{"compound": "bare Ge(100), with buckled dimers (p(2×2))", "system": "reaction WF5* → WF4* + F* (further dissociation; following WF6 → WF5* + F*; the grafted W is bonded to one Ge of the surface), 1.28 nm² cell", "method": "r2SCAN+rVV10", "remark": "not checked against measurements", "Ea [eV]": 0.60, "energy barrier of the reverse step [eV]": 0.36}
{"compound": "α-cristobalite SiO2(101) slab terminated by 4.9 single Si–OH groups per nm² of surface", "system": "etch step (*O)3Si(CH3) + Cl(g) → (*O)3Si(CH2•) + HCl(g) (Cl• taking H), simulation box with 1.63 nm² in-plane area", "method": "r2SCAN+rVV10", "remark": "this method missed its lab check on barriers; semilocal DFT tends to lower or remove radicals' barriers", "energy barrier from the adsorbed reactants to the transition state [eV]": 0.04, "maximum energy increase from any state to any later state along the reaction path, counting desorption [eV]": 0.35}
{"compound": "β-Si3N4(0001) slab with 6.0 NH2 and 6.0 NH surface sites per nm²", "system": "reaction N-H* + Ti(C5Me5)(OMe)3 → N-Ti(C5Me5)(OMe)2* + MeOH (first ligand exchange), simulation box cross-sectional area: 1.50 nm2", "method": "rev-vdW-DF2//r2SCAN+rVV10", "remark": "r2SCAN+rVV10 missed its lab check on barriers", "Ea (from the adsorbed state) [eV]": 1.40, "ETS relative to the separated reactants [eV]": 0.59, "ΔE‡_rev (adsorbed products → TS) [eV]": 0.82, "overall barrier height including desorption, max(Ej − Ei) over all states i and later states j [eV]": 1.40}